When the (121) surface of MnGa2 (P-1) is calculated with r²SCAN, the electron work function is 4.15 eV.